Simulation summary

crystal & symmetry & system & functional & remark & result \\
\hline
amorphous In-Ga-Zn oxide (In:Ga:Zn = 4:1:1) & - & O atom (bonded to 2 In, 1 Ga and 1 Zn; 2.73 Å from the defect) at interstitial H (charge +1; as a hydroxyl; nearest metals Zn at 2.3 Å, Ga at 2.5 Å, In at 2.6 Å, In at 3.4 Å and In at 3.4 Å) & HSE06 on r2SCAN geometries & such values missed their lab check; a learned potential made the glass; includes a lasting rearrangement of the glass & quadrupole coupling C_Q of ¹⁷O -1.03 MHz \\
baddeleyite-type hafnium dioxide & - & Zr_Hf–H_i center, charge 0, spin 1/2, about C1 symmetry, nucleus: O with 3 Hf at 2.13 to 2.21 Å and 1 Zr at 2.21 Å, 2.21 Å from the atom with the most spin & r2SCAN on HSE06 geometries & this charge is never the stable one; in a test radical the isotropic part was over 25% off the all-electron value & isotropic ¹⁷O hyperfine coupling a -3.68 MHz; axial ¹⁷O hyperfine coupling b (A∥ = a + 2b) -2.96 MHz \\
NH3* on Al/Cu-terminated θ-CuAl2(101) & - & - & detailed balance with unit sticking on rev-vdW-DF2 & this method missed its lab check on binding energies & log10 of the desorption rate constant in s⁻¹ (200 °C) 7.3; log10 of the desorption rate constant in s⁻¹ (300 °C) 8.7; log10 of the desorption rate constant in s⁻¹ (400 °C) 9.6 \\
pristine β-Ga2O3(010) & - & Cl atom (bonded to Hf; Cl-Hf 2.36 Å) of intact adsorbed HfCl4, coverage 0.73 per nm² & r2SCAN ΔSCF on r2SCAN+rVV10 geometries & not checked against measurements; the surface is metastable, as it has a lower form; at best metastable, as a reacted form is lower; a bond of the surface opens & core-level Cl 2p3/2 binding-energy shift (relative to Cl bonded to Hf in gaseous HfCl4) -2.05 eV; initial-state part of the Cl 2p3/2 shift (relative to Cl bonded to Hf in gaseous HfCl4) -0.97 eV; final-state (screening) part of the Cl 2p3/2 shift (relative to Cl bonded to Hf in gaseous HfCl4) -1.08 eV \\
O vacancy in the interfacial region of orthorhombic HfO2(100) on amorphous SiO2 & - & 0.3 Å into the orthorhombic HfO2 from interface 1 & HISS & one site in one model; a metastable level in HSE06; includes a wider rearrangement of the stack; the same calculation in HSE06 missed its lab check & transition level above valence band of orthorhombic HfO2 (+2/+1) 5.34 eV; transition level above valence band of orthorhombic HfO2 (+1/0) 3.57 eV \\
Hf(HI)NI3* dissociation into HfNI3* and HI* on the Hf/N-terminated HfN(100) surface & - & - & harmonic transition-state theory on r2SCAN+rVV10//rev-vdW-DF2 & the same calculation in rev-vdW-DF2 missed its lab check on barriers; freeing the products takes more than this barrier; only an estimate, as no saddle converged; a reactant or product has no intact minimum & log10 of the forward rate constant in s⁻¹ (200 °C) 9.3; log10 of the forward rate constant in s⁻¹ (300 °C) 9.9; log10 of the forward rate constant in s⁻¹ (400 °C) 10.3 \\
CO adsorbed on Si-terminated MnP-type RhSi(011) (axes b < a < c) precovered with 6.3 Cl per nm² & - & 1.58 nm² cell & RPBE//rev-vdW-DF2 & the same calculation in rev-vdW-DF2 missed its lab check on clean surfaces & adsorption energy (negative if bound) -0.83 eV; change in adsorption energy from the clean surface (positive if weaker) -0.03 eV \\
metallic rhodium & Fm-3m, cubic & atomic hydrogen adsorbed on the (111) surface, unreconstructed, with the B step (close-packed, with a triangular microfacet), on the vicinal (332) surface with terraces 12.3 Å wide, one H per 8.0 Å of step, with H at the step, in an fcc hollow, bonded to 2 Rh of the step's edge and 1 Rh of the terrace & r2SCAN+rVV10 on rescaled PBEsol geometries & not checked against measurements; run without spin, though the metal is nearly magnetic & energy relative to its best terrace site -0.03 eV \\
non-crystalline In-Ga oxide of metal composition In:Ga = 1:1 & - & O atom (bonded to 1 In and 2 Ga; 2.38 Å from the defect) at interstitial H (charge -1; as H on metal; nearest metals Ga at 1.8 Å, In at 1.9 Å, In at 3.0 Å, In at 3.6 Å and In at 3.7 Å) & HSE06 on r2SCAN geometries & such values missed their lab check; a learned potential made the glass; usually not the lowest form at this charge; includes a lasting rearrangement of the glass & quadrupole coupling C_Q of ¹⁷O 6.74 MHz \\
ruthenium metal & P63/mmc, hexagonal & N_i–S_Ru defect pair, 96-site supercell, 2.53 Å apart, sharing no host neighbours, N beside 5 Ru & PBEsol on rescaled r2SCAN geometries & not checked against measurements; the interaction reaches far, so further shells and periodic images may matter & binding energy (positive if they attract) 0.939 eV \\
diamond:In (Fd-3m host, 3.12% In occupancy of the C sites, 5.5×10²¹ dopants per cm³) & - & periodic array of neutral dopants, at the undoped r2SCAN lattice, site symmetry -43m & r2SCAN & not checked against measurements & mean nearest-neighbor distance of In 1.898 Å; displacement of In from the lattice site 0.00 Å; mean nearest-neighbor distance of the replaced atom in the undoped host 1.541 Å \\
iodine adatom on Si-terminated IrSi(011) (lattice axes b < a < c) bearing 8.9 preadsorbed Cl atoms per square nanometre & - & 1.57 nm² cell & rev-vdW-DF2 & - & shortest bond from adsorbate I to surface Ir 2.70 Å \\